First-principles data

Q: What does DD-RSH-CAM give for cerium on the indium site (Ce_In) in monoclinic InAl7N8 (Cm) (chemically ordered alloy)?
A: The distance from the Ce atom to its nearest neighbour, N (charge +1) is 2.13 Å, the displacement of the Ce atom from the lattice site (charge +1) is 0.04 Å, the distance from the Ce atom to its nearest neighbour, N (charge 0) is 2.22 Å and the displacement of the Ce atom from the lattice site (charge 0) is 0.03 Å.